Relaxed structures from a DFT study of the reaction O-H* + ZnEt2 → O-ZnEt* + C2H6 (first ligand exchange) on Si0.5Ge0.5(100), with OH on each dimer's Si and H on its Ge, on alternate sides of the row

They can include metastable forms and reference structures, such as a clean host or a free molecule. Learned potentials proposed many of the starting structures, and made any amorphous part.

A slab (C4Ge28H34O4Si28Zn), relaxed in r2SCAN+rVV10 with the first 32 atoms held:
99
Lattice="11.0667 0 0 0 11.0667 0 0 0 27.5" pbc="T T F"
H 3.598 0.842 6.015
H 9.121 0.841 6.005
H 4.704 1.916 6.021
H 10.257 1.954 6.036
H 0.807 3.582 6.037
H 6.372 3.599 6.016
H 1.93 4.685 6.029
H 7.483 4.721 6.046
H 9.133 6.326 6.044
H 3.584 6.371 6
H 4.724 7.489 6.036
H 10.237 7.505 6.044
H 0.831 9.102 6.049
H 6.342 9.119 6.042
H 1.928 10.234 6.016
H 7.467 10.225 6.018
Ge 2.767 0 6.959
Ge 8.3 0 6.959
Si 0 2.767 6.959
Ge 5.533 2.767 6.959
Ge 2.767 5.533 6.959
Si 8.3 5.533 6.959
Si 0 8.3 6.959
Si 5.533 8.3 6.959
Si 1.383 1.383 8.343
Ge 6.917 1.383 8.343
Si 4.15 4.15 8.343
Ge 9.683 4.15 8.343
Si 1.383 6.917 8.343
Si 6.917 6.917 8.343
Ge 4.15 9.683 8.343
Ge 9.683 9.683 8.343
Si 2.724 2.81 9.673
Si 0.047 5.519 9.704
Ge 5.535 5.53 9.721
Ge 2.755 8.275 9.742
Si 8.257 8.305 9.688
Si 5.548 11.05 9.715
Ge 0.002 0.04 9.761
Ge 8.333 2.737 9.786
Ge 4.118 1.391 10.986
Ge 9.662 6.906 10.993
Si 1.37 4.137 11.129
Si 6.934 4.157 11.061
Si 1.397 9.695 11.061
Si 9.715 1.391 11.224
Ge 4.164 6.916 11.219
Ge 6.904 9.666 11.165
Ge 5.533 2.779 12.377
Si 8.273 5.544 12.359
Ge 11.049 8.328 12.382
Si 2.772 11.057 12.354
Si 0.041 2.766 12.557
Ge 2.733 5.493 12.619
Si 5.542 8.299 12.635
Ge 8.34 11.053 12.631
Si 1.457 1.301 13.802
Ge 9.64 4.226 13.833
Si 4.089 9.768 13.828
Ge 6.831 1.424 13.931
Si 6.975 6.829 13.852
Ge 1.292 6.983 13.944
Si 9.77 9.616 13.931
Ge 4.224 4.086 13.966
Si 4.998 0.437 15.118
Ge 3.257 2.172 15.135
Ge 7.792 3.31 15.143
Si 10.506 6.045 15.127
Ge 8.776 7.783 15.125
Ge 2.25 8.909 15.107
Si 0.494 10.644 15.083
Si 6.078 5.057 15.154
O 0.165 0.182 16.588
H 2.817 2.502 16.57
H 8.21 2.967 16.585
H 8.336 8.132 16.552
H 2.652 8.57 16.562
O 5.356 10.933 16.632
O 5.809 5.404 16.742
O 10.857 5.598 16.712
H 0.075 4.685 16.824
H 2.955 5.665 16.757
H 4.918 5.671 17.011
H 5.787 0.474 17.238
H 10.582 8.707 17.316
H 10.988 10.6 17.261
C 2.855 5.923 17.824
Zn 1.298 7.087 17.942
H 3.715 6.551 18.094
C 10.986 8.411 18.295
H 1.967 4.025 18.454
H 3.719 4.033 18.551
C 2.829 4.657 18.685
H 0.39 9.299 18.738
H 9.364 7.029 18.752
C 9.838 7.915 19.179
H 9.055 8.668 19.31
H 2.764 4.902 19.747
H 10.193 7.643 20.176

A slab (C4Ge28H34O4Si28Zn), relaxed in r2SCAN+rVV10 with the first 32 atoms held:
99
Lattice="11.0667 0 0 0 11.0667 0 0 0 27.5" pbc="T T F"
H 3.598 0.842 6.015
H 9.121 0.841 6.005
H 4.704 1.916 6.021
H 10.257 1.954 6.036
H 0.807 3.582 6.037
H 6.372 3.599 6.016
H 1.93 4.685 6.029
H 7.483 4.721 6.046
H 9.133 6.326 6.044
H 3.584 6.371 6
H 4.724 7.489 6.036
H 10.237 7.505 6.044
H 0.831 9.102 6.049
H 6.342 9.119 6.042
H 1.928 10.234 6.016
H 7.467 10.225 6.018
Ge 2.767 0 6.959
Ge 8.3 0 6.959
Si 0 2.767 6.959
Ge 5.533 2.767 6.959
Ge 2.767 5.533 6.959
Si 8.3 5.533 6.959
Si 0 8.3 6.959
Si 5.533 8.3 6.959
Si 1.383 1.383 8.343
Ge 6.917 1.383 8.343
Si 4.15 4.15 8.343
Ge 9.683 4.15 8.343
Si 1.383 6.917 8.343
Si 6.917 6.917 8.343
Ge 4.15 9.683 8.343
Ge 9.683 9.683 8.343
Si 2.724 2.809 9.675
Si 0.051 5.515 9.701
Ge 5.534 5.53 9.722
Ge 2.755 8.275 9.741
Si 8.258 8.306 9.687
Si 5.545 11.055 9.715
Ge 0.003 0.038 9.762
Ge 8.332 2.739 9.785
Ge 4.117 1.394 10.994
Ge 9.669 6.904 10.984
Si 1.368 4.132 11.132
Si 6.932 4.157 11.062
Si 1.401 9.693 11.064
Si 9.716 1.395 11.221
Ge 4.16 6.915 11.22
Ge 6.903 9.673 11.16
Si 8.283 5.543 12.346
Ge 5.531 2.785 12.388
Ge 11.06 8.313 12.38
Si 2.771 11.057 12.36
Si 0.037 2.763 12.565
Ge 2.73 5.486 12.622
Si 5.536 8.309 12.624
Ge 8.338 11.062 12.625
Si 1.452 1.296 13.815
Ge 9.639 4.233 13.835
Si 6.986 6.847 13.815
Si 4.086 9.764 13.834
Ge 6.833 1.43 13.94
Si 9.773 9.616 13.905
Ge 4.222 4.095 13.983
Ge 1.305 6.978 13.957
Si 5.001 0.432 15.122
Ge 3.257 2.168 15.141
Ge 7.774 3.337 15.143
Si 6.078 5.115 15.133
Si 10.51 6.056 15.122
Ge 8.782 7.792 15.098
Ge 2.266 8.89 15.126
Si 0.5 10.609 15.07
H 8.367 8.14 16.537
O 0.148 0.113 16.586
H 2.797 2.487 16.583
H 8.188 3.008 16.593
H 2.671 8.569 16.571
O 5.357 10.936 16.64
H 3.024 5.483 16.71
O 5.828 5.646 16.671
O 10.863 5.61 16.704
H 4.95 5.5 17.057
H 5.792 0.481 17.24
H 10.127 5.178 17.156
H 10.834 10.569 17.222
H 10.575 2.525 17.403
C 2.946 5.213 17.774
Zn 1.338 4.135 17.934
H 3.787 4.55 18.018
C 10.921 2.959 18.349
H 2.085 7.092 18.46
H 3.842 7.09 18.504
H 10.08 3.555 18.733
C 2.956 6.464 18.657
H 0.99 1.208 18.974
C 0.173 1.834 19.339
H 10.379 1.178 19.512
H 2.928 6.199 19.717
H 0.475 2.225 20.314

A slab (C4Ge28H34O4Si28Zn), relaxed in r2SCAN+rVV10 with the first 32 atoms held:
99
Lattice="11.0667 0 0 0 11.0667 0 0 0 27.5" pbc="T T F"
H 3.598 0.842 6.015
H 9.121 0.841 6.005
H 4.704 1.916 6.021
H 10.257 1.954 6.036
H 0.807 3.582 6.037
H 6.372 3.599 6.016
H 1.93 4.685 6.029
H 7.483 4.721 6.046
H 9.133 6.326 6.044
H 3.584 6.371 6
H 4.724 7.489 6.036
H 10.237 7.505 6.044
H 0.831 9.102 6.049
H 6.342 9.119 6.042
H 1.928 10.234 6.016
H 7.467 10.225 6.018
Ge 2.767 0 6.959
Ge 8.3 0 6.959
Si 0 2.767 6.959
Ge 5.533 2.767 6.959
Ge 2.767 5.533 6.959
Si 8.3 5.533 6.959
Si 0 8.3 6.959
Si 5.533 8.3 6.959
Si 1.383 1.383 8.343
Ge 6.917 1.383 8.343
Si 4.15 4.15 8.343
Ge 9.683 4.15 8.343
Si 1.383 6.917 8.343
Si 6.917 6.917 8.343
Ge 4.15 9.683 8.343
Ge 9.683 9.683 8.343
Si 2.721 2.806 9.674
Si 0.044 5.514 9.704
Ge 5.541 5.528 9.721
Ge 2.758 8.277 9.74
Si 8.256 8.303 9.687
Si 5.545 11.049 9.715
Ge 0 0.046 9.76
Ge 8.336 2.74 9.787
Ge 4.109 1.383 10.989
Ge 9.655 6.899 10.992
Si 1.359 4.123 11.13
Si 6.941 4.159 11.068
Si 1.402 9.703 11.052
Si 9.718 1.399 11.228
Ge 4.171 6.917 11.213
Ge 6.907 9.67 11.164
Ge 5.531 2.774 12.366
Si 8.277 5.543 12.383
Ge 11.049 8.335 12.353
Si 2.761 11.057 12.371
Si 0.038 2.758 12.588
Ge 2.732 5.484 12.589
Si 5.544 8.304 12.633
Ge 8.345 11.06 12.627
Si 1.448 1.284 13.848
Si 4.086 9.758 13.831
Ge 6.821 1.418 13.927
Ge 4.208 4.079 13.937
Ge 9.638 4.228 13.877
Si 6.977 6.847 13.864
Ge 1.3 6.983 13.888
Si 9.787 9.623 13.909
Si 4.99 0.432 15.117
Ge 3.264 2.179 15.142
Ge 7.735 3.334 15.136
Si 6.011 5.091 15.133
Si 10.543 6.067 15.11
Ge 8.802 7.803 15.11
Ge 2.274 8.854 15.108
Si 0.521 10.568 15.113
H 8.406 8.193 16.541
H 2.665 8.489 16.549
H 2.855 2.527 16.582
H 8.127 2.992 16.6
O 5.353 10.925 16.629
O 5.483 5.473 16.65
O 10.973 5.58 16.662
O 0.216 10.865 16.703
H 10.953 2.587 16.845
H 11.05 0.697 16.983
H 0.504 6.174 17.13
H 5.719 0.481 17.261
H 6.156 5.708 17.303
H 7.991 6.037 17.456
C 10.675 2.62 17.911
H 10.052 1.743 18.127
Zn 9.53 4.186 18.053
C 8.285 5.631 18.435
H 1.492 3.491 18.582
H 1.479 1.734 18.654
C 0.859 2.626 18.794
H 9.733 7.222 18.796
H 7.379 5.231 18.908
C 8.862 6.771 19.28
H 8.141 7.578 19.442
H 0.596 2.67 19.853
H 9.185 6.422 20.264

A slab (C4Ge28H34O4Si28Zn), relaxed in r2SCAN+rVV10 with the first 32 atoms held:
99
Lattice="11.0667 0 0 0 11.0667 0 0 0 27.5" pbc="T T F"
H 3.598 0.842 6.015
H 9.121 0.841 6.006
H 4.704 1.916 6.021
H 10.257 1.954 6.036
H 0.807 3.582 6.037
H 6.372 3.599 6.017
H 1.93 4.685 6.029
H 7.483 4.721 6.046
H 9.133 6.326 6.044
H 3.584 6.371 6
H 4.724 7.488 6.036
H 10.237 7.505 6.044
H 0.831 9.102 6.049
H 6.342 9.119 6.042
H 1.928 10.234 6.017
H 7.467 10.225 6.018
Ge 2.767 0 6.959
Ge 8.3 0 6.959
Si 0 2.767 6.959
Ge 5.533 2.767 6.959
Ge 2.767 5.533 6.959
Si 8.3 5.533 6.959
Si 0 8.3 6.959
Si 5.533 8.3 6.959
Si 1.383 1.383 8.343
Ge 6.917 1.383 8.343
Si 4.15 4.15 8.343
Ge 9.683 4.15 8.343
Si 1.383 6.917 8.343
Si 6.917 6.917 8.343
Ge 4.15 9.683 8.343
Ge 9.683 9.683 8.343
Si 2.722 2.806 9.674
Si 0.043 5.515 9.704
Ge 5.54 5.529 9.722
Ge 2.757 8.277 9.741
Si 8.256 8.304 9.688
Si 5.546 11.048 9.715
Ge 0 0.045 9.76
Ge 8.336 2.74 9.788
Ge 4.11 1.382 10.987
Ge 9.657 6.9 10.993
Si 1.358 4.124 11.128
Si 6.941 4.161 11.067
Si 1.402 9.702 11.055
Si 9.718 1.398 11.228
Ge 4.171 6.919 11.216
Ge 6.907 9.67 11.166
Ge 5.536 2.769 12.363
Si 8.276 5.545 12.38
Ge 11.05 8.332 12.357
Si 2.764 11.057 12.37
Si 0.034 2.762 12.585
Ge 2.728 5.487 12.589
Si 5.545 8.306 12.637
Ge 8.346 11.058 12.63
Si 1.446 1.287 13.84
Si 4.085 9.76 13.835
Ge 6.827 1.422 13.931
Ge 4.209 4.075 13.926
Ge 9.642 4.238 13.874
Si 6.98 6.847 13.867
Ge 1.305 6.989 13.9
Si 9.789 9.62 13.913
Si 4.998 0.432 15.119
Ge 3.265 2.177 15.136
Ge 7.742 3.341 15.139
Si 6.003 5.09 15.127
Si 10.541 6.082 15.122
Ge 8.798 7.806 15.123
Ge 2.273 8.865 15.12
Si 0.517 10.579 15.114
H 2.852 2.537 16.573
H 8.146 2.996 16.6
O 5.446 5.472 16.634
H 8.4 8.199 16.552
H 2.67 8.499 16.557
O 5.363 10.928 16.631
O 10.952 5.689 16.709
O 0.183 10.911 16.692
H 0.799 5.407 16.828
H 11.05 2.657 16.891
H 0.054 0.762 16.97
H 5.785 0.469 17.243
H 6.103 5.762 17.281
H 7.959 6.009 17.391
C 10.777 2.732 17.957
Zn 9.558 4.25 18.056
H 10.198 1.837 18.215
C 8.23 5.631 18.388
H 1.569 3.701 18.592
H 1.622 1.95 18.716
C 0.966 2.819 18.829
H 7.33 5.183 18.826
H 9.616 7.26 18.809
C 8.725 6.801 19.243
H 7.973 7.591 19.346
H 0.708 2.892 19.887
H 8.988 6.474 20.252

A slab (C2Ge28H28O4Si28Zn), relaxed in r2SCAN+rVV10 with the first 32 atoms held:
91
Lattice="11.0667 0 0 0 11.0667 0 0 0 27.5" pbc="T T F"
H 3.598 0.842 6.015
H 9.121 0.841 6.005
H 4.704 1.916 6.021
H 10.257 1.954 6.036
H 0.807 3.582 6.037
H 6.372 3.599 6.016
H 1.93 4.685 6.029
H 7.483 4.721 6.046
H 9.133 6.326 6.044
H 3.584 6.371 6
H 4.724 7.489 6.036
H 10.237 7.505 6.044
H 0.831 9.102 6.049
H 6.342 9.119 6.042
H 1.928 10.234 6.016
H 7.467 10.225 6.018
Ge 2.767 0 6.959
Ge 8.3 0 6.959
Si 0 2.767 6.959
Ge 5.533 2.767 6.959
Ge 2.767 5.533 6.959
Si 8.3 5.533 6.959
Si 0 8.3 6.959
Si 5.533 8.3 6.959
Si 1.383 1.383 8.343
Ge 6.917 1.383 8.343
Si 4.15 4.15 8.343
Ge 9.683 4.15 8.343
Si 1.383 6.917 8.343
Si 6.917 6.917 8.343
Ge 4.15 9.683 8.343
Ge 9.683 9.683 8.343
Si 2.726 2.809 9.675
Si 0.049 5.515 9.702
Ge 5.531 5.532 9.72
Ge 2.755 8.277 9.743
Si 8.257 8.309 9.686
Si 5.546 11.052 9.715
Ge 0.004 0.035 9.763
Ge 8.334 2.738 9.786
Ge 4.118 1.389 10.994
Ge 9.666 6.91 10.981
Si 1.371 4.132 11.129
Si 6.929 4.159 11.056
Si 1.398 9.689 11.071
Si 9.718 1.39 11.22
Ge 4.16 6.916 11.222
Ge 6.905 9.674 11.164
Si 8.268 5.557 12.337
Ge 5.539 2.778 12.384
Ge 11.061 8.303 12.389
Si 2.768 11.058 12.366
Si 0.037 2.761 12.557
Ge 2.725 5.493 12.62
Si 5.537 8.311 12.63
Ge 8.346 11.056 12.632
Si 1.453 1.301 13.823
Ge 9.647 4.257 13.794
Si 6.989 6.858 13.836
Si 4.084 9.767 13.839
Ge 6.837 1.421 13.948
Si 9.773 9.603 13.916
Ge 4.223 4.092 13.962
Ge 1.282 6.955 13.971
Si 4.997 0.437 15.129
Ge 3.26 2.182 15.147
Ge 7.796 3.348 15.108
Si 6.08 5.091 15.121
Ge 8.808 7.768 15.124
Ge 2.261 8.876 15.12
Si 0.503 10.606 15.07
Si 10.52 5.997 15.193
H 8.359 8.156 16.546
O 0.139 0.099 16.595
H 2.825 2.521 16.586
H 8.255 3.095 16.569
H 2.666 8.559 16.572
O 5.366 10.935 16.644
O 5.814 5.46 16.718
O 10.811 5.476 16.697
H 5.305 6.254 16.901
H 5.788 0.486 17.246
H 10.746 10.552 17.175
Zn 10.451 3.965 17.586
H 8.972 1.167 17.733
H 0.173 1.884 18.591
C 9.096 1.611 18.723
C 10.348 2.484 18.791
H 8.189 2.178 18.941
H 9.151 0.793 19.449
H 10.466 2.902 19.796

A slab (C2Ge28H28O4Si28Zn), relaxed in r2SCAN+rVV10 with the first 32 atoms held:
91
Lattice="11.0667 0 0 0 11.0667 0 0 0 27.5" pbc="T T F"
H 3.598 0.842 6.015
H 9.121 0.841 6.005
H 4.704 1.916 6.021
H 10.257 1.954 6.036
H 0.807 3.582 6.037
H 6.372 3.599 6.016
H 1.93 4.685 6.029
H 7.483 4.721 6.046
H 9.133 6.326 6.044
H 3.584 6.371 6
H 4.724 7.489 6.036
H 10.237 7.505 6.044
H 0.831 9.102 6.049
H 6.342 9.119 6.042
H 1.928 10.234 6.016
H 7.467 10.225 6.018
Ge 2.767 0 6.959
Ge 8.3 0 6.959
Si 0 2.767 6.959
Ge 5.533 2.767 6.959
Ge 2.767 5.533 6.959
Si 8.3 5.533 6.959
Si 0 8.3 6.959
Si 5.533 8.3 6.959
Si 1.383 1.383 8.343
Ge 6.917 1.383 8.343
Si 4.15 4.15 8.343
Ge 9.683 4.15 8.343
Si 1.383 6.917 8.343
Si 6.917 6.917 8.343
Ge 4.15 9.683 8.343
Ge 9.683 9.683 8.343
Si 2.726 2.809 9.674
Si 0.048 5.516 9.702
Ge 5.532 5.53 9.72
Ge 2.755 8.276 9.743
Si 8.258 8.309 9.686
Si 5.547 11.052 9.714
Ge 0.002 0.036 9.763
Ge 8.333 2.739 9.786
Ge 4.119 1.39 10.992
Ge 9.666 6.91 10.984
Si 1.37 4.133 11.129
Si 6.93 4.159 11.059
Si 1.397 9.69 11.068
Si 9.716 1.391 11.221
Ge 4.162 6.916 11.22
Ge 6.905 9.673 11.165
Si 8.268 5.557 12.341
Ge 5.543 2.773 12.386
Ge 11.062 8.306 12.391
Si 2.767 11.06 12.359
Si 0.035 2.764 12.556
Ge 2.728 5.493 12.618
Si 5.538 8.309 12.629
Ge 8.344 11.056 12.635
Si 1.452 1.303 13.816
Ge 9.646 4.257 13.799
Si 6.987 6.855 13.84
Si 4.091 9.777 13.829
Si 9.772 9.601 13.919
Ge 6.846 1.427 13.957
Ge 4.225 4.089 13.959
Ge 1.285 6.954 13.971
Si 5.006 0.452 15.127
Ge 3.256 2.18 15.143
Ge 7.802 3.349 15.124
Si 6.078 5.085 15.124
Ge 8.808 7.766 15.127
Ge 2.264 8.885 15.106
Si 0.5 10.612 15.067
Si 10.523 5.997 15.195
H 8.361 8.155 16.549
O 0.152 0.108 16.594
H 2.818 2.52 16.581
H 8.26 3.089 16.58
H 2.678 8.579 16.565
O 5.485 0.01 16.654
O 5.799 5.454 16.719
O 10.823 5.48 16.697
H 5.139 6.13 16.896
H 10.644 10.626 17.136
H 4.818 10.659 17.205
Zn 10.481 3.971 17.598
H 8.978 1.193 17.76
H 0.211 1.886 18.586
C 9.133 1.626 18.75
C 10.392 2.489 18.801
H 8.232 2.194 18.989
H 9.196 0.801 19.468
H 10.529 2.905 19.805

A slab (C2Ge28H28O4Si28Zn), relaxed in r2SCAN+rVV10 with the first 32 atoms held:
91
Lattice="11.0667 0 0 0 11.0667 0 0 0 27.5" pbc="T T F"
H 3.598 0.842 6.015
H 9.121 0.841 6.005
H 4.704 1.916 6.021
H 10.257 1.954 6.036
H 0.807 3.582 6.037
H 6.372 3.599 6.016
H 1.93 4.685 6.029
H 7.483 4.721 6.046
H 9.133 6.326 6.044
H 3.584 6.371 6
H 4.724 7.489 6.036
H 10.237 7.505 6.044
H 0.831 9.102 6.049
H 6.342 9.119 6.042
H 1.928 10.234 6.016
H 7.467 10.225 6.018
Ge 2.767 0 6.959
Ge 8.3 0 6.959
Si 0 2.767 6.959
Ge 5.533 2.767 6.959
Ge 2.767 5.533 6.959
Si 8.3 5.533 6.959
Si 0 8.3 6.959
Si 5.533 8.3 6.959
Si 1.383 1.383 8.343
Ge 6.917 1.383 8.343
Si 4.15 4.15 8.343
Ge 9.683 4.15 8.343
Si 1.383 6.917 8.343
Si 6.917 6.917 8.343
Ge 4.15 9.683 8.343
Ge 9.683 9.683 8.343
Si 2.726 2.809 9.675
Si 0.05 5.515 9.701
Ge 5.531 5.532 9.72
Ge 2.754 8.276 9.744
Si 8.257 8.309 9.685
Si 5.545 11.053 9.714
Ge 0.005 0.034 9.763
Ge 8.334 2.737 9.786
Ge 4.118 1.389 10.995
Ge 9.668 6.911 10.981
Si 1.371 4.133 11.13
Si 6.929 4.158 11.055
Si 1.398 9.689 11.073
Si 9.719 1.389 11.22
Ge 4.159 6.915 11.222
Ge 6.904 9.675 11.162
Si 8.273 5.552 12.333
Ge 5.539 2.779 12.385
Ge 11.061 8.303 12.391
Si 2.77 11.057 12.367
Si 0.039 2.761 12.556
Ge 2.723 5.495 12.623
Si 5.535 8.315 12.627
Ge 8.344 11.057 12.632
Si 1.454 1.3 13.822
Ge 9.646 4.252 13.796
Si 6.989 6.857 13.82
Si 4.084 9.765 13.843
Ge 6.838 1.425 13.948
Si 9.772 9.607 13.917
Ge 4.217 4.086 13.963
Ge 1.283 6.957 13.976
Si 5.002 0.435 15.129
Ge 7.783 3.361 15.108
Si 6.055 5.113 15.108
Ge 8.808 7.764 15.114
Ge 2.262 8.875 15.126
Si 0.506 10.606 15.071
Ge 3.261 2.176 15.152
Si 10.518 5.993 15.19
H 8.349 8.14 16.541
O 0.147 0.108 16.594
H 2.825 2.518 16.589
H 8.242 3.102 16.57
H 2.66 8.562 16.579
O 5.381 10.94 16.645
O 10.791 5.483 16.7
O 5.658 5.554 16.658
H 6.022 6.387 16.969
H 5.841 0.486 17.225
H 10.801 10.551 17.198
Zn 10.476 3.96 17.585
H 9.003 1.166 17.752
H 0.215 1.88 18.574
C 9.139 1.609 18.741
C 10.393 2.48 18.792
H 8.235 2.176 18.971
H 9.203 0.791 19.466
H 10.529 2.895 19.795

A slab (C2Ge28H28O4Si28Zn), relaxed in r2SCAN+rVV10 with the first 32 atoms held:
91
Lattice="11.0667 0 0 0 11.0667 0 0 0 27.5" pbc="T T F"
H 3.598 0.842 6.015
H 9.121 0.841 6.006
H 4.704 1.916 6.021
H 10.257 1.954 6.036
H 0.807 3.582 6.037
H 6.372 3.599 6.017
H 1.93 4.685 6.029
H 7.483 4.721 6.046
H 9.133 6.326 6.044
H 3.584 6.371 6
H 4.724 7.488 6.036
H 10.237 7.505 6.044
H 0.831 9.102 6.049
H 6.342 9.119 6.042
H 1.928 10.234 6.017
H 7.467 10.225 6.018
Ge 2.767 0 6.959
Ge 8.3 0 6.959
Si 0 2.767 6.959
Ge 5.533 2.767 6.959
Ge 2.767 5.533 6.959
Si 8.3 5.533 6.959
Si 0 8.3 6.959
Si 5.533 8.3 6.959
Si 1.383 1.383 8.343
Ge 6.917 1.383 8.343
Si 4.15 4.15 8.343
Ge 9.683 4.15 8.343
Si 1.383 6.917 8.343
Si 6.917 6.917 8.343
Ge 4.15 9.683 8.343
Ge 9.683 9.683 8.343
Si 2.723 2.807 9.674
Si 0.049 5.516 9.701
Ge 5.539 5.529 9.721
Ge 2.755 8.276 9.742
Si 8.256 8.305 9.687
Si 5.546 11.052 9.715
Ge 0.001 0.043 9.76
Ge 8.333 2.737 9.788
Ge 4.116 1.389 10.991
Ge 9.664 6.904 10.984
Si 1.366 4.129 11.13
Si 6.937 4.16 11.066
Si 1.398 9.699 11.058
Si 9.718 1.394 11.226
Ge 4.167 6.916 11.216
Ge 6.904 9.672 11.164
Ge 5.529 2.782 12.38
Si 8.294 5.536 12.359
Ge 11.045 8.332 12.367
Si 2.773 11.051 12.363
Si 0.034 2.766 12.571
Ge 2.726 5.496 12.606
Si 5.541 8.305 12.63
Ge 8.338 11.06 12.632
Si 1.448 1.287 13.811
Si 6.996 6.845 13.824
Si 4.084 9.756 13.842
Ge 6.831 1.433 13.934
Ge 9.651 4.238 13.86
Ge 1.275 6.976 13.914
Si 9.759 9.607 13.922
Ge 4.211 4.092 13.964
Si 5.007 0.429 15.117
Ge 3.258 2.165 15.133
Ge 7.778 3.33 15.144
Si 6.064 5.095 15.107
Ge 8.803 7.762 15.123
Ge 2.249 8.871 15.111
Si 0.485 10.599 15.076
Si 10.549 6.029 15.182
H 8.347 8.138 16.546
H 2.81 2.498 16.577
H 8.167 2.989 16.596
O 5.623 5.563 16.64
H 2.633 8.518 16.564
O 5.379 10.946 16.639
O 0.014 11.045 16.606
O 10.934 5.609 16.699
H 0.641 0.51 17.103
H 6.185 6.22 17.061
H 5.973 0.428 17.158
Zn 1.426 5.476 17.549
H 3.707 4.699 17.987
H 3.929 7.2 18.26
C 2.997 5.258 18.6
C 3.635 6.558 19.091
H 2.725 4.615 19.443
H 4.536 6.348 19.676
H 2.963 7.136 19.729

A slab (C2Ge28H28O4Si28Zn), relaxed in r2SCAN+rVV10 with the first 32 atoms held:
91
Lattice="11.0667 0 0 0 11.0667 0 0 0 27.5" pbc="T T F"
H 3.598 0.842 6.015
H 9.121 0.841 6.005
H 4.704 1.916 6.021
H 10.257 1.954 6.036
H 0.807 3.582 6.037
H 6.372 3.599 6.016
H 1.93 4.685 6.029
H 7.483 4.721 6.046
H 9.133 6.326 6.044
H 3.584 6.371 6
H 4.724 7.489 6.036
H 10.237 7.505 6.044
H 0.831 9.102 6.049
H 6.342 9.119 6.042
H 1.928 10.234 6.016
H 7.467 10.225 6.018
Ge 2.767 0 6.959
Ge 8.3 0 6.959
Si 0 2.767 6.959
Ge 5.533 2.767 6.959
Ge 2.767 5.533 6.959
Si 8.3 5.533 6.959
Si 0 8.3 6.959
Si 5.533 8.3 6.959
Si 1.383 1.383 8.343
Ge 6.917 1.383 8.343
Si 4.15 4.15 8.343
Ge 9.683 4.15 8.343
Si 1.383 6.917 8.343
Si 6.917 6.917 8.343
Ge 4.15 9.683 8.343
Ge 9.683 9.683 8.343
Si 2.725 2.809 9.675
Si 0.049 5.515 9.702
Ge 5.534 5.531 9.72
Ge 2.754 8.277 9.742
Si 8.257 8.306 9.687
Si 5.546 11.052 9.715
Ge 0.003 0.038 9.762
Ge 8.334 2.738 9.785
Ge 4.115 1.389 10.993
Ge 9.665 6.905 10.985
Si 1.368 4.131 11.131
Si 6.934 4.158 11.059
Si 1.397 9.693 11.066
Si 9.718 1.393 11.222
Ge 4.163 6.917 11.218
Ge 6.905 9.673 11.164
Si 8.279 5.543 12.349
Ge 5.537 2.779 12.381
Ge 11.055 8.314 12.381
Si 2.768 11.056 12.365
Si 0.036 2.763 12.565
Ge 2.724 5.497 12.614
Si 5.539 8.31 12.628
Ge 8.343 11.06 12.632
Si 1.442 1.287 13.821
Ge 9.651 4.249 13.83
Si 6.992 6.851 13.827
Si 4.084 9.763 13.838
Ge 6.836 1.429 13.944
Si 9.765 9.604 13.916
Ge 4.217 4.091 13.955
Ge 1.286 6.97 13.951
Si 5 0.435 15.119
Ge 3.258 2.175 15.129
Ge 7.778 3.348 15.132
Si 6.052 5.107 15.115
Ge 8.804 7.768 15.122
Ge 2.266 8.874 15.121
Si 0.492 10.583 15.078
Si 10.537 6.021 15.187
H 8.346 8.143 16.545
H 2.825 2.523 16.571
H 8.2 3.036 16.593
H 2.664 8.55 16.571
O 5.36 10.95 16.644
O 11.064 10.992 16.61
O 5.63 5.555 16.656
O 10.874 5.562 16.703
H 6.045 6.353 16.995
H 0.666 0.275 17.207
H 5.909 0.456 17.186
Zn 10.719 4.023 17.581
H 10.056 1.719 18.076
H 1.567 1.699 18.356
C 10.597 2.462 18.667
C 0.86 1.894 19.169
H 9.951 2.716 19.514
H 0.709 0.956 19.712
H 1.369 2.581 19.847
